tetragonal Ca2Ni4GaSn3 (#115) by DFT-r2SCAN → ε2^inter(0.5 eV) 81, ε2^inter(0.75 eV) 40, ε2^inter(1 eV) 25, ε2^inter(1.25 eV) 17, ε2^inter(1.5 eV) 14, ε2^inter(2 eV) 11
cubic Fe2WAl (#225) by DFT-r2SCAN → ε2^inter(0.5 eV) 33, ε2^inter(0.75 eV) 30, ε2^inter(1 eV) 30, ε2^inter(1.25 eV) 27, ε2^inter(1.5 eV) 27, ε2^inter(2 eV) 23
tetragonal Nb2Ru5SnB2 (#127) by DFT-r2SCAN → ε2^inter(3 eV) 26, ε2^inter(5 eV) 13
Ba2MgReO6 (Fm-3m) by DFT-r2SCAN → ε2^inter(3 eV) 1.2, ε2^inter(5 eV) 2.4
orthorhombic IrAgGa4 (#65) by DFT-r2SCAN → ε2^inter(3 eV) 12, ε2^inter(5 eV) 10
cubic CaScAl4 (#216) by DFT-r2SCAN → ε2^inter(0.5 eV) 86, ε2^inter(0.75 eV) 45, ε2^inter(1 eV) 23, ε2^inter(1.25 eV) 18, ε2^inter(1.5 eV) 17, ε2^inter(2 eV) 30
inverse perovskite Sc3AlC by DFT-r2SCAN → ε2^inter(0.5 eV) 26, ε2^inter(0.75 eV) 21, ε2^inter(1 eV) 18, ε2^inter(1.25 eV) 17, ε2^inter(1.5 eV) 14, ε2^inter(2 eV) 11
Cs2KAg2F7 (I4/mmm) by DFT-r2SCAN → ε2^inter(0.5 eV) 7.5, ε2^inter(0.75 eV) 16, ε2^inter(1 eV) 6.8, ε2^inter(1.25 eV) 3.6, ε2^inter(1.5 eV) 0.97, ε2^inter(2 eV) 0.42
HfIr2Pt (P4/mmm) by DFT-r2SCAN → ε2^inter(3 eV) 32, ε2^inter(5 eV) 14
tetragonal AgSe3 (#139) by DFT-r2SCAN → ε2^inter(3 eV) 7.9, ε2^inter(5 eV) 3.7
NiSnAs (P21/c) by DFT-r2SCAN → ε2^inter(0.5 eV) 32, ε2^inter(0.75 eV) 39, ε2^inter(1 eV) 32, ε2^inter(1.25 eV) 34, ε2^inter(1.5 eV) 38, ε2^inter(2 eV) 34
orthorhombic CaMgAl (#59) by DFT-r2SCAN → ε2^inter(0.5 eV) 32, ε2^inter(0.75 eV) 21, ε2^inter(1 eV) 36, ε2^inter(1.25 eV) 36, ε2^inter(1.5 eV) 33, ε2^inter(2 eV) 14